First-principles data

Q: What does DFT-LDA give for a silver-for-gold substitution (Ag_Au) in Au2 Ba1 Ga2 in I4/mmm, no. 139 (site fraction 1/10)?
A: The density of states within about 0.4 eV of the Fermi level is 0.526 states/eV per atom.

Q: What does AM05 give for Ge substituting for Sb in KMgSbCl6 in P312 (25% Ge)?
A: The net spin moment of the cell is 1 μB and the largest spin moment on one atom is 0.278 μB.